Simulation summary

## NaAl$_{2}$S$_{3}$I (Cm), biaxial ε$_{∥}$ = -1.5%, (001) plane
DFT (PBEsol) results
E$_{strain}$: 2.423 meV per atom
average in-plane stress (σ$_{xx}$ + σ$_{yy}$)/2 (tensile > 0): -1.012 GPa

## CdSbP (C2), uniaxial strain ∥ [100]: +0.5%
MACE-MPA-0 (machine-learned potential) results
E$_{strain}$: 0.064 meV per atom
applied uniaxial stress (σ > 0 for tension): 0.149 GPa

## lonsdaleite Ge, biaxial ε$_{∥}$ = -1.2%, (11$\bar{2}$0) plane
rSCAN results
E$_{strain}$: 3.642 meV per atom
average in-plane stress (σ$_{xx}$ + σ$_{yy}$)/2 (tensile > 0): -2.139 GPa

## CsPbInCl6 (P312), -0.8% uniaxial strain along [11-20]
MS1 results
E$_{strain}$: 0.085 meV per atom
applied uniaxial stress (σ > 0 for tension): -0.072 GPa

## ScSbSe (P4/nmm), uniaxial strain ∥ [001]: +3%
MACE-MPA-0 (machine-learned potential) results
E$_{strain}$: 6.243 meV per atom
applied uniaxial stress (σ > 0 for tension): 2.592 GPa

## geikielite (MgTiO$_{3}$) (R$\bar{3}$), uniaxial strain ∥ [0001]: -3%
PET-MAD-S 1.6 (machine-learned potential) results
E$_{strain}$: 7.183 meV per atom
applied uniaxial stress (σ > 0 for tension): -7.562 GPa

## reidite-type HfSiO$_{4}$, +2.4% biaxial (110) strain at constant perpendicular cell length
MACE-MPA-0 (machine-learned potential) results
E$_{strain}$: 16.49 meV per atom
average in-plane stress (σ$_{xx}$ + σ$_{yy}$)/2 (tensile > 0): 10.38 GPa

## SrMg2Bi2 (I4/mmm), +2% biaxial strain in the (001) plane, other dimensions held
DFT (PBEsol) results
E$_{strain}$: 6.147 meV per atom
average in-plane stress (σ$_{xx}$ + σ$_{yy}$)/2 (tensile > 0): 1.558 GPa

## AlP (aluminum phosphide) (P4$_{2}$/mnm), uniaxial strain ∥ [001]: -3%
GFN1-xTB (tight binding) results
E$_{strain}$: 6.847 meV per atom
applied uniaxial stress (σ > 0 for tension): -3.316 GPa

## BC8 Si, biaxial ε$_{∥}$ = -2.4%, (001) plane
vdW-DF2 results
E$_{strain}$: 13.91 meV per atom
average in-plane stress (σ$_{xx}$ + σ$_{yy}$)/2 (tensile > 0): -4.778 GPa

## Sr4ZnIn (P4/mmm), -2.4% uniaxial strain along [001]
SevenNet-0 (machine-learned potential) results
E$_{strain}$: 1.636 meV per atom
applied uniaxial stress (σ > 0 for tension): -0.553 GPa

## LaLuY$_{2}$O$_{6}$ (lanthanum lutetium yttrium oxide) (Pm), uniaxial strain ∥ [100]: -1%
DFT (PBEsol) results
E$_{strain}$: 0.520 meV per atom
applied uniaxial stress (σ > 0 for tension): -1.207 GPa